DFT results

According to r2SCAN+rVV10, the band of the Hf-O stretch of O bonded to Ga and Hf (mixed with the Ga-O stretch of O bonded to Ga and Hf; one mode per cell) at the reacting site after the step Ga-O-H* + HfCl4 → Ga-O-HfCl3* + HCl (earlier: GaMe3 binds at O-H and loses Me as CH4, then H2O replaces the grafted group's Me with OH, releasing CH4 (twice)) on α-cristobalite SiO2(101) surface with 4.9 single silanol groups per nm² (1.6 nm² cell) (remark: the product may have lower forms) has a d_avg of the bonds involved in the stretching mode of 1.885 Å, a Cartesian IFC between the bonded atoms in the bond direction of 26.4 eV/Å² and a portion of the band attributable to the stated motion of 43 %. According to DFT (PBEsol), the band of the O-C stretch of CH3 bonded to O (mixed with the Si-O stretch of O bonded to C and Si; 2 modes per cell) at the reacting site after the step Si-H* + SiPh(OMe)3 → Si-SiPh(OMe)2* + MeOH on H-terminated Si(100)-(2×1) (one H per dimer atom) (1.2 nm² cell) (remark: the product may have lower forms) has a d_avg of the bonds involved in the stretching mode of 1.419 Å. At the DFT (PBEsol) level, the band of the antisymmetric Ti-Cl stretch of Cl bonded to Ru and Ti (one mode per cell) at the reacting site after the step TiCl4 → TiCl3* + Cl* on bare Ru(0001) (1.0 nm² cell) (remark: the product may have lower forms) shows a d_avg of the bonds involved in the stretching mode of 2.328 Å. According to DFT (PBEsol), the band of the Hf-O stretch of O bonded to Hf and three Zr (mixed with the Zr-O stretch of O bonded to Hf and three Zr; Hf-O stretch of OH bonded to Hf and two Zr; one mode per cell) at the reacting site after the step O-HfCl3* + H2O → O-HfCl2(OH)* + HCl (earlier: HfCl4 binds at O-H and loses Cl as HCl) on hydroxylated monoclinic ZrO2(-111), with 4.5 bridging OH per nm² (1.3 nm² cell) (remark: the product may have lower forms) has a d_avg of the bonds involved in the stretching mode of 2.142 Å. According to DFT (PBEsol), the band of the symmetric N-C stretch of CH3 bonded to N (2 modes per cell) at the reacting site before the step N-Hf(NH2)(NMe2)2* + NH3 → N-Hf(NH2)2(NMe2)* + HNMe2 (earlier: Hf(NMe2)4 binds at N-H and loses NMe2 as HNMe2, then NH3 replaces the grafted group's NMe2 with NH2, releasing HNMe2) on β-Si3N4(0001) with 6.0 NH2 and 6.0 NH per nm² (1.5 nm² cell) has a d_avg of the bonds involved in the stretching mode of 1.442 Å. At the r2SCAN+rVV10 level, the band of the symmetric Mo-Si stretch of SiH bonded to four Mo (one mode per cell) at the reacting site after the step SiH2* → SiH* + H* (earlier: SiH4 dissociates at its bond to H, then the fragment gives H to the face) on bare Mo(110) surface (1.1 nm² cell) (remark: the product may have lower forms) shows a d_avg of the bonds involved in the stretching mode of 2.574 Å and a Cartesian IFC between the bonded atoms in the bond direction of 5.5 eV/Å². At the r2SCAN+rVV10 level, the band of the symmetric C-H stretch of CH3 bonded to Al (one mode per cell) at the reacting site after the step O-H* + O-AlMe2* → (O)2AlMe* + CH4 (earlier: AlMe3 monomer binds at O-H and loses Me as CH4) on amorphous InGaZnO4 with 6.9 OH/nm² (1.2 nm² cell) (remark: one small patch, and a learned potential made the glass; the product may have lower forms) shows a d_avg of the bonds involved in the stretching mode of 1.095 Å. According to r2SCAN+rVV10, the band of the symmetric N-C stretch of CH3 bonded to N (4 modes per cell) at the reacting site after the step Hf(NMe2)4 → Hf(NMe2)3* + NMe2* on GaN(10-10), clean surface (1.0 nm² cell) (remark: the product may have lower forms) has a d_avg of the bonds involved in the stretching mode of 1.467 Å and a Cartesian IFC between the bonded atoms in the bond direction of 18.3 eV/Å². According to rev-vdW-DF2, the band of the C-O stretch of CO bonded to Mo (the higher in wavenumber of 2 such; one mode per cell) at the reacting site after the step Mo(CO)6 → Mo(CO)5* + CO* on bare Cu(111) (0.9 nm² cell) (remark: the product may have lower forms) has a d_avg of the bonds involved in the stretching mode of 1.155 Å. At the r2SCAN+rVV10 level, the band of the antisymmetric C-H stretch of CH3 bonded to Si (6 modes per cell) at the reacting site after the step O-H* + SiMe3(NMe2) → O-SiMe3* + HNMe2 on hydroxylated hexagonal La2O3(0001), with 10.0 OH per nm² (1.2 nm² cell) (remark: one of several forms of this termination; the product may have lower forms) shows a d_avg of the bonds involved in the stretching mode of 1.096 Å and a Cartesian IFC between the bonded atoms in the bond direction of 29.7 eV/Å². At the rev-vdW-DF2 level, the band of the Si-H stretch of SiH bonded to Hf and two O (one mode per cell) at the reacting site after the step O-H* + SiH3(NSi2H6) → O-SiH3* + disilazane on hydroxylated m-HfO2(-111) with 2.3 terminal and 2.3 bridging OH groups per nm² (1.3 nm² cell) (remark: the product may have lower forms) shows a d_avg of the bonds involved in the stretching mode of 1.494 Å. At the r2SCAN+rVV10 level, the band of the Ti-Cl stretch of Cl bonded to Ti (one mode per cell) at the reacting site after the step TiCl4 → TiCl3* + Cl* on bare Rh(111) surface (1.0 nm² cell) (remark: the product may have lower forms) shows a d_avg of the bonds involved in the stretching mode of 2.215 Å and a Cartesian IFC between the bonded atoms in the bond direction of 12.4 eV/Å².